formula  case  method  remark  result
amorphous SiO2 with 4.1 OH per nm²  reaction [CHO2]* + HfCp(NMe2)3 → NMe2* + [CHO2]Hf(C5H5)(NMe2)2 (HfCp(NMe2)3 = (cyclopentadienyl)tris(dimethylamido)hafnium) at a full inhibitor layer of HCOOH (bound by HCOOH + OH* → CHO2* + H2O; 4.1 per nm²), less one molecule per cell,, 1.45 nm² cell, gas at 10 Pa  transition-state theory on r²SCAN+rVV10  not checked against measurements; from a constrained structure, not a true saddle; one patch of a glass that a learned potential made; the separated products may be too high; the slab has a lower form; with estimated vibrations  log10 of the net rate per site in s⁻¹ at 150 °C, ignoring competing reactions -2.3; log10 of the net rate per site in s⁻¹ at 250 °C, ignoring competing reactions -2.8; log10 of the net rate per site in s⁻¹ at 350 °C, ignoring competing reactions -3.1
(0001)-oriented Ru with a (2×2) superstructure of hcp-bound O (one O per four surface Ru atoms)  reaction aniline → C6H7N* (in which its C bonds to the surface's O), 1.01 nm² slab cell, gas phase at 10 Pa  transition-state theory on r²SCAN+rVV10  this method missed its lab check on sticking probabilities; the product can fall back, so it assumes a further step that takes 1 s; with estimated vibrations  log10 of the net rate per site in s⁻¹ at 150 °C, ignoring competing reactions -1.0; log10 of the net rate per site in s⁻¹ at 250 °C, ignoring competing reactions 0.6; log10 of the net rate per site in s⁻¹ at 350 °C, ignoring competing reactions 0.1; log10 of the net rate per site in s⁻¹ at 450 °C, ignoring competing reactions -1.7